Simulation summary

DFT-LDA gives a neutral N vacancy (site 3 of 4) in TaMo4CN4 (P3m1) (40-atom cell) a density of states within about 0.4 eV of the Fermi energy of 0.376 states/eV per atom. HSE06+D3(BJ) predicts that a sheet of GdSI (Pmmn) (1 layer) has a theoretical bandgap energy of 3.50 eV.